Simulation summary

At the r2SCAN+rVV10 level, ZnErCsSe3 (Cmcm) shows a mean on site force constant (Cs) of 29 N/m, a mean on site force constant (Er) of 122 N/m, a mean on site force constant (Zn) of 97 N/m and a mean on site force constant (Se) of 104 N/m.
At the r2SCAN+rVV10 level, Ba2YAg5Se6 (C2/m) shows a mean on site force constant (Ag) of 57 N/m, a mean on site force constant (Ba) of 64 N/m, a mean on site force constant (Y) of 92 N/m and a mean on site force constant (Se) of 92 N/m.
At the r2SCAN level, ScTlS2 (P6_3/mmc) shows a mean on site force constant (Tl) of 27 N/m, a mean on site force constant (Sc) of 121 N/m and a mean on site force constant (S) of 96 N/m.
At the r2SCAN+U level, NiPtB2O6 (R-3) shows a mean on site force constant (Ni) of 191 N/m, a mean on site force constant (Pt) of 715 N/m, a mean on site force constant (B) of 614 N/m and a mean on site force constant (O) of 379 N/m.
According to r2SCAN, catamarcaite Cu6GeWS8 has a mean on site force constant (Cu) of 79 N/m, a mean on site force constant (Ge) of 225 N/m, a mean on site force constant (W) of 478 N/m and a mean on site force constant (S) of 167 N/m.
At the r2SCAN+rVV10 level, SrCr4Se8 (R-3m) shows a mean on site force constant (Sr) of 62 N/m, a mean on site force constant (Cr) of 133 N/m and a mean on site force constant (Se) of 111 N/m.
At the r2SCAN level, Ni3C (R-3c) shows a mean on site force constant (Ni) of 172 N/m and a mean on site force constant (C) of 273 N/m.
According to r2SCAN, Li2AlO4B (P2_1/c) has a mean on site force constant (Li) of 77 N/m, a mean on site force constant (Al) of 477 N/m, a mean on site force constant (B) of 634 N/m and a mean on site force constant (O) of 340 N/m.
At the r2SCAN+rVV10 level, BaAg2GeSe4 (I222) shows a mean on site force constant (Ag) of 52 N/m, a mean on site force constant (Ba) of 57 N/m, a mean on site force constant (Ge) of 216 N/m and a mean on site force constant (Se) of 109 N/m.
At the r2SCAN level, beta′-MoO3 shows a mean on site force constant (Mo) of 737 N/m and a mean on site force constant (O) of 264 N/m.
At the r2SCAN level, Au3SrGe (P4/nmm) shows a mean on site force constant (Sr) of 47 N/m, a mean on site force constant (Au) of 80 N/m and a mean on site force constant (Ge) of 131 N/m.
According to r2SCAN+U, TaMnSr2O6 (P2_1/c) has a mean on site force constant (Sr) of 101 N/m, a mean on site force constant (Mn) of 316 N/m, a mean on site force constant (Ta) of 500 N/m and a mean on site force constant (O) of 190 N/m.
According to r2SCAN, TiZrCa2Ge2O10 (P-1) has a mean on site force constant (Ca) of 111 N/m, a mean on site force constant (Zr) of 362 N/m, a mean on site force constant (Ti) of 332 N/m, a mean on site force constant (Ge) of 582 N/m and a mean on site force constant (O) of 235 N/m.
At the r2SCAN level, alpha-W2YKO8 shows a mean on site force constant (K) of 38 N/m, a mean on site force constant (Y) of 210 N/m, a mean on site force constant (W) of 826 N/m and a mean on site force constant (O) of 260 N/m.
According to r2SCAN, WY2O6 (P4_2/mnm) has a mean on site force constant (Y) of 221 N/m, a mean on site force constant (W) of 573 N/m and a mean on site force constant (O) of 206 N/m.
According to r2SCAN, BaRh2O6 (P-31m) has a mean on site force constant (Ba) of 63 N/m, a mean on site force constant (Rh) of 565 N/m and a mean on site force constant (O) of 194 N/m.
At the r2SCAN level, OsLi4H6 (R-3c) shows a mean on site force constant (Li) of 47 N/m, a mean on site force constant (Os) of 548 N/m and a mean on site force constant (H) of 85 N/m.
According to r2SCAN+rVV10, ZnMnTe2 (R3m) has a mean on site force constant (Zn) of 81 N/m, a mean on site force constant (Mn) of 98 N/m and a mean on site force constant (Te) of 112 N/m.
According to r2SCAN+rVV10, BaTbAgS3 (C2/m) has a mean on site force constant (Ag) of 32 N/m, a mean on site force constant (Ba) of 85 N/m, a mean on site force constant (Tb) of 125 N/m and a mean on site force constant (S) of 95 N/m.
At the r2SCAN level, InZnF3 (Pm-3m) shows a mean on site force constant (Zn) of 139 N/m, a mean on site force constant (In) of 33 N/m and a mean on site force constant (F) of 63 N/m.
According to r2SCAN, CuCo3Sn2S8 (Imm2) has a mean on site force constant (Cu) of 65 N/m, a mean on site force constant (Co) of 168 N/m, a mean on site force constant (Sn) of 196 N/m and a mean on site force constant (S) of 157 N/m.
At the r2SCAN level, W3Ta (Immm) shows a mean on site force constant (Ta) of 304 N/m and a mean on site force constant (W) of 299 N/m.
According to r2SCAN, PbFCl-type SrClF has a mean on site force constant (Sr) of 103 N/m, a mean on site force constant (Cl) of 52 N/m and a mean on site force constant (F) of 79 N/m.
At the r2SCAN level, Sr6BP5O20 (I-4c2) shows a mean on site force constant (Sr) of 110 N/m, a mean on site force constant (B) of 538 N/m, a mean on site force constant (P) of 1029 N/m and a mean on site force constant (O) of 348 N/m.
At the r2SCAN+rVV10 level, ScPSe2S2 (P-1) shows a mean on site force constant (Sc) of 125 N/m, a mean on site force constant (P) of 326 N/m, a mean on site force constant (Se) of 131 N/m and a mean on site force constant (S) of 152 N/m.
At the r2SCAN level, Ta6Co16Si7 (Fm-3m) shows a mean on site force constant (Ta) of 169 N/m, a mean on site force constant (Co) of 225 N/m and a mean on site force constant (Si) of 231 N/m.
According to r2SCAN, RbC3O3 (C2/m) has a mean on site force constant (Rb) of 32 N/m, a mean on site force constant (C) of 761 N/m and a mean on site force constant (O) of 419 N/m.
According to r2SCAN, AlAgP2S6 (Fdd2) has a mean on site force constant (Ag) of 18 N/m, a mean on site force constant (Al) of 131 N/m, a mean on site force constant (P) of 386 N/m and a mean on site force constant (S) of 158 N/m.
At the r2SCAN level, PtAgF6 (P-1) shows a mean on site force constant (Ag) of 152 N/m, a mean on site force constant (Pt) of 839 N/m and a mean on site force constant (F) of 148 N/m.
According to r2SCAN, PdZnAgF6 (C2/c) has a mean on site force constant (Ag) of 68 N/m, a mean on site force constant (Zn) of 162 N/m, a mean on site force constant (Pd) of 452 N/m and a mean on site force constant (F) of 100 N/m.
At the r2SCAN level, ZrHf2C2 (R-3m) shows a mean on site force constant (Hf) of 231 N/m, a mean on site force constant (Zr) of 273 N/m and a mean on site force constant (C) of 217 N/m.
According to r2SCAN, RbC4O2N2H3S (C2/m) has a mean on site force constant (Rb) of 25 N/m, a mean on site force constant (C) of 798 N/m, a mean on site force constant (O) of 397 N/m, a mean on site force constant (N) of 794 N/m, a mean on site force constant (H) of 231 N/m and a mean on site force constant (S) of 201 N/m.